Within harmonic phonons (r2SCAN+U, with PBE+U's Born charges), CoF₆Mn in #148 is found to have a lowest q = 0 optical phonon wavenumber at the r2SCAN+U level (negative for an unstable mode) of 134 cm-1, a r2SCAN+U wavenumber of the highest optical mode at Γ excluding the non-analytical term of 595 cm-1, a wavenumber of the softest cell-doubling mode from r²SCAN+U (negative when imaginary) of 76 cm-1, a frequency of the most unstable phonon mode from r²SCAN+U (negative, or 0 if all modes are stable) of 0 cm-1, a maximum phonon frequency ω_max calculated with r²SCAN+U of 697 cm-1 and a r²SCAN+U mean phonon frequency ⟨ω⟩ of 317 cm-1.